First-principles data

According to Boltzmann equation in r²SCAN+rVV10, with Mg's mass set to 112.4, MgCd4Se5 in I-4, #82 (temperature: 300, mass of: Mg, mass: 112.4) has an average lattice thermal conductivity at room temperature (BTE, r2SCAN) with the atomic mass of one element changed of 6.33 W/m-K, a lattice thermal conductivity along the most conductive direction at room temperature (BTE, r2SCAN, atomic mass of one element changed) of 6.71 W/m-K, a minimum over directions of the lattice thermal conductivity κl at room temperature from r2SCAN Boltzmann transport with mass substitution on one element of 5.57 W/m-K, a lattice thermal conductivity anisotropy κ_max/κ_min at room temperature with one element's mass changed (BTE, r2SCAN) of 1.21, an isotopically pure average lattice thermal conductivity at room temperature (r2SCAN, BTE, one element's mass changed) of 6.45 W/m-K and a mean phonon Γ/ω at room temperature (r2SCAN BTE, atomic mass of one species altered) of 2.33 %. According to r²SCAN, Ni2CuSi4 in R-3m has a mean atomic volume of 13 Å3/atom. At the HSE level, Ga2AlAsTe3 in Cm, #8 shows a calculated lowest direct bandgap of 1.38 eV, a calculated band gap with SOC of 1.17 eV, a crystallographic density Dx of 5.13 g/cc and a decomposition energy (negative if stable) of 49 meV/atom. At the r²SCAN+rVV10 level, chalcopyrite BeSnP2 shows a crystallographic density Dx of 4.00 g/cc, a decomposition energy (negative if stable) of 0 meV/atom and an atomization energy per atom of 3.91 eV atom⁻¹. According to r²SCAN+rVV10, AgRhS2 in P2_1/m, #11 has a shear modulus of elasticity of 24 GPa and a Young's modulus E of 66 GPa. According to r²SCAN, NiAuGe2 in P-3m1 has a formation enthalpy of -0.1 eV atom⁻¹. According to a model fitted to full electron-phonon transport (PBEsol, on bands fitted to HSE06's), InSnO3 in P-31m, #162 has a highest direction-averaged electron power factor (PF), modelled by a fit to full matrix elements of 3.2 μW/(cm K²). According to r²SCAN, a (100) slab of Sr2IrO5 in Pnma, #62 has a surface energy σ of 0.8 J/m2. At the r²SCAN level, Sc3AsSe2 in C2/c shows a magnetic moment per atom of 0.0 Bohr magnetons per atom. According to r²SCAN, Ba2SrUO6 in P2_1/c, #14 has a formation enthalpy of -3.3 eV atom⁻¹. In experiments on Ba2SrUO6 (perovskite type), the formation enthalpy is -3.376 eV/atom (298.15 K, solution calorimetry). According to r²SCAN, HfCuSiAs in P4/nmm, #129 has a magnetic moment per atom of 0.0 Bohr magnetons per atom. According to rev-vdW-DF2, AlS in P6_3/mmc, #194 has a mean atomic volume of 22 Å3/atom. According to r²SCAN+rVV10, Th6PtC4 in C2/m, #12 has a mean atomic volume of 22 Å3/atom. According to r²SCAN, Sr2ZnWO6 in P21/c has a r2SCAN-BTE κl ∥ a at room temperature of 2.77 W/m-K, a lattice thermal conductivity along the b axis at room temperature (BTE, r2SCAN) of 2.63 W/m-K, a κL along c at room temperature (r2SCAN-BTE) of 2.71 W/m-K, a κ-weighted median phonon MFP (r2SCAN, BTE, 300 K) of 8.8 nm, a Tr(κL)/3 of the isotopically pure material at room temperature (BTE, r2SCAN functional) of 2.64 W/m-K and a τ_4ph⁻¹/τ_tot⁻¹ for heat-carrying modes (r2SCAN-BTE, T = 300 K) of 11.4 %. At the HSE06, with r²SCAN's spin-orbit correction level, OsSbSe in P21/c shows a calculated photodiode band gap of 1.69 eV. At the HSE level, CuGaSeS in I2_12_12_1, #24 shows a κph(300 K) along a from HSE06 Boltzmann transport calculations of 6.30 W/m-K, a b-axis lattice thermal conductivity at room temperature (HSE06, phonon BTE) of 6.61 W/m-K, a lattice thermal conductivity along the c axis at room temperature (BTE, HSE06) of 6.71 W/m-K, a Λ at κ_cum/κL = 0.5 (HSE06 phonon BTE, 300 K) of 149.4 nm, a Tr(κL)/3 of the isotope-pure crystal at room temperature from the phonon Boltzmann equation with HSE06 of 6.59 W/m-K and a fractional four-phonon scattering rate Γ4/Γ_tot of heat-carrying phonons at room temperature from the HSE06 Boltzmann transport equation (BTE) of 13.2 %. At the G0W0@r²SCAN (with r²SCAN's spin-orbit coupling added) level, Ga5P3Te3 in Cm, #8 shows a calculated minimum direct band gap (G0W0+SOC) of 1.26 eV and a calculated energy of the minimum direct gap above Eg in G₀W₀ with SO coupling of 0.00 eV. At the vdW-DF-cx level, Ta3NbSe2 in P4mm, #99 shows a formation enthalpy of -0.5 eV atom⁻¹. At the Boltzmann equation in r²SCAN level, Ca2AlPN4 in P2_1/m, #11 shows a fractional contribution of intermode tunnelling to κph at room temperature from the phonon Boltzmann equation in r2SCAN of 3.05 %, a κph anisotropy ratio (max/min, 300 K, r2SCAN-BTE) of 1.60, a κ_lat along the lowest-conductivity axis (T = 300 K, BTE, r²SCAN) of 10.41 W/m-K, a ⟨Γ/ω⟩ (phonon BTE, r2SCAN, 300 K) of 1.06 %, an average lattice thermal conductivity at room temperature from the Boltzmann transport equation with r2SCAN of 14.20 W/m-K and a r²SCAN κl,avg at room temperature and grain size d = 20 nm of 5.93 W/m-K. According to r²SCAN+rVV10, stannite Cu2CdGeSe4 in I-42m has a mean atomic volume of 23 Å3/atom. At the r²SCAN+U level, V2(SO4)3 in R-3, #148 shows a magnetic moment per atom of 0.2 Bohr magnetons per atom. At the r²SCAN level, GdRu2Al10 in Cmcm shows a shear modulus of elasticity of 78 GPa and a Young's modulus E of 193 GPa. According to r²SCAN's bands with HSE06's correction to the gap (with spin-orbit coupling), Cu3VSe4 in P-43m (temperature: 600, carriers: electrons, doping: 19) has a calculated band gap with SOC of 1.70 eV. According to GGA-PBEsol, a (210) slab of HfTaN in P4/nmm, #129 has a work function Φ of 3.5 eV.